Simulation summary

crystal, space group, case, theory, remark, result
free-standing 2H-MoTe2 monolayer with an adsorbed Se atom, -, -, DFT-HSE06, a charge is only barely stable, "lowest-energy charge state for a mid-gap Fermi level 0.00 e; highest thermodynamically stable charge state 0.00 e; stable charge state, min. -1 e"
an isolated pair of neutral W and Pt atoms, -, "lowest electronic state found, relative to the separate atoms", scalar-relativistic ωB97M-V, "not checked against measurements; lacks spin-orbit coupling, which matters here", interatomic potential at 1.1 Å 180.7 eV; interatomic potential at 1.2 Å 110.1 eV; interatomic potential at 1.3 Å 66.77 eV; interatomic potential at 1.4 Å 39.75 eV; interatomic potential at 1.5 Å 22.78 eV; interatomic potential at 1.6 Å 12.20 eV
Pt1 Y2, "Pnma, #62", "geometry optimized at the r²SCAN level, axis convention b < a < c", DFT-r2SCAN, -, "resistivity–mean free path product for transport along a, constant-λ approximation 36.7 ×10⁻¹⁶ Ω m²; ρλ along the b axis at constant λ 14.6 ×10⁻¹⁶ Ω m²; resistivity–mean free path product for transport along c, constant-λ approximation 22.6 ×10⁻¹⁶ Ω m²; ρλ product (constant mean free path, from the direction-averaged conductivity) 21.4 ×10⁻¹⁶ Ω m²"
zinc-blende InP, F-43m, "Sb on In's site, charge +2", DFT-PBEsol, -, nearest-neighbor Sb–P distance (4 P atoms) 2.54 Å; k_stretch(Sb–P) for the 4 nearest P atoms 5.6 eV/Å²